{"formula": "Ca2SiS4", "sg": "#11", "case": "lattice fixed to that of Sr2SiS4", "xc": "DFT (PBEsol)", "effective mass of electrons [m_e]": 0.85}
{"formula": "La3Li3Bi4", "sg": "#220", "xc": "EV93", "effective mass of electrons [m_e]": 0.38}
{"formula": "LaScAl2O6", "sg": "#123", "case": "applied [100]–[001] shear of +2.25%", "xc": "mBJ", "effective mass of electrons [m_e]": 1.29}
{"formula": "MgCd2Hg2S5", "sg": "R3m", "case": "at 2 GPa", "xc": "DFT (r2SCAN)", "effective mass of electrons [m_e]": 0.12}
{"formula": "ZnGa2S4", "sg": "#227", "xc": "PBEsol+D3(BJ)", "effective mass of electrons [m_e]": 0.41}
{"formula": "C14H24Si2", "sg": "#12", "case": "external pressure of 1 GPa", "xc": "HSE06+D3", "remark": "doubtful", "effective mass of electrons [m_e]": 2.12}
{"formula": "NaBaAgHfS4", "sg": "#113", "xc": "DFT (r2SCAN)", "effective mass of electrons [m_e]": 0.71}
{"formula": "Li2CuAsS4", "sg": "#121", "xc": "DFT (r2SCAN)", "effective mass of electrons [m_e]": 0.44}
{"formula": "Ta2MoO8", "sg": "#35", "case": "applied [010]–[001] shear of +4.5%", "xc": "SCAN", "remark": "doubtful: the cells may differ in a second way, such as a distortion that only some of them made, so their differences needn't come from the stated change", "effective mass of electrons [m_e]": 1.79}
{"formula": "Ga3Sc4BN8", "sg": "#156", "xc": "DFT (r2SCAN)", "effective mass of electrons [m_e]": 0.27}
{"formula": "RbVN2", "sg": "#227", "xc": "DFT (LDA)", "effective mass of electrons [m_e]": 0.19}
{"formula": "BeCdHgSe3", "sg": "#156", "case": "under biaxial strain of +0.5% in the (0001) plane", "xc": "DFT (PBEsol)", "remark": "doubtful: the gap is so narrow that the bands may be inverted", "effective mass of electrons [m_e]": 0.04}
{"formula": "C2H18HgN2O12S2", "sg": "#2", "case": "external pressure of 1 GPa", "xc": "HSE06+D3(BJ)", "effective mass of electrons [m_e]": 1.29}
{"formula": "K2PbBr6", "sg": "I4/m", "xc": "HSEsol", "effective mass of electrons [m_e]": 0.48}
{"formula": "CsNaO2", "sg": "C2/c", "xc": "HLE17", "effective mass of electrons [m_e]": 0.88}
{"formula": "Be2Ge2P3As", "sg": "#5", "xc": "DFT (PBEsol)", "effective mass of electrons [m_e]": 0.33}